Simulation summary

crystal & symmetry & functional & remark & result \\
\hline
Mn₃O₄Sr & No. 152 & r²SCAN+U & the magnetic order is undecided & largest atomic moment 3.99 μB; magnetisation 0.00 T; lead of parallel spins over the best other order -116 meV per magnetic atom \\
Mg₂O₃Sr & No. 136 & DFT (r2SCAN) & - & calculated least direct gap 3.54 eV \\
CdMg₂S₂Se & No. 36 & hybrid DFT (HSE06) & - & calculated band gap 3.44 eV \\
Cu₂GaLa₃O₉ & No. 165 & r²SCAN+U & - & bulk modulus 175 GPa \\
scandium thiophosphate & No. 14 & DFT (r2SCAN) & - & magnetic moment 0.00 μB per atom \\
Ba₂Bi₂OSe₄ & No. 11 & DFT (r2SCAN) & - & formation energy -1.47 eV per atom \\
Co₆La₁₂Ti & No. 8 & DFT (r2SCAN) & the magnetic order is undecided & magnetic moment 0.00 μB per atom \\
RuSiTi₂ & No. 8 & DFT (r2SCAN) & - & magnetic moment 0.01 μB per atom \\
Al₄MnO₈ & No. 14 & hybrid DFT (HSE06) & - & formation energy -2.77 eV per atom \\
WZr & No. 166 & DFT (r2SCAN) & - & volume 19.8 Å³ per atom \\
CoN₄TaZn₃ & No. 2 & DFT (r2SCAN) & - & formation energy -0.27 eV per atom \\
GaLuO & No. 7 & DFT (r2SCAN) & - & density 9.18 g/cm³; energy above competing phases 80 meV/atom; cohesive energy 5.62 eV/atom; states at Fermi level 0.14 per eV per atom \\
CdGeHgP₄Si & No. 82 & r²SCAN+rVV10 & - & bulk modulus 82 GPa \\
MgVO2 & P21/c & DFT (r2SCAN) & - & formation energy -2.45 eV per atom \\
LaMoN₃(100) surface & No. 33 & DFT (r2SCAN) & - & surface energy 0.85 J/m² \\
MgN₅Nb₂Sc & No. 8 & DFT (r2SCAN) & - & calculated band gap 1.18 eV \\
Bi₄Se₅ & No. 11 & r²SCAN+rVV10 & - & formation energy -0.39 eV per atom \\
B₄CoLa(101) surface & No. 55 & DFT (r2SCAN) & - & surface energy 1.69 J/m² \\
B₃CoNb₂W(010) surface & No. 63 & DFT (r2SCAN) & - & surface energy 3.43 J/m² \\
Ag₂O₅RuSc & No. 1 & DFT (r2SCAN) & - & density 6.15 g/cm³; energy above competing phases 19 meV/atom; cohesive energy 4.90 eV/atom; states at Fermi level 0.17 per eV per atom \\
Cu2BeO3 & Cmc21 & r²SCAN+U & - & formation energy -1.39 eV per atom \\
Te₄V₅ & No. 12 & r²SCAN+rVV10 & - & density 6.57 g/cm³; energy above competing phases 9 meV/atom; cohesive energy 4.41 eV/atom; states at Fermi level 0.03 per eV per atom \\
Ru3Pt3Ga & P4mm & DFT (r2SCAN) & - & formation energy -0.20 eV per atom \\
CuGaMoO₅ & No. 7 & DFT (r2SCAN) & - & magnetic moment 0.00 μB per atom \\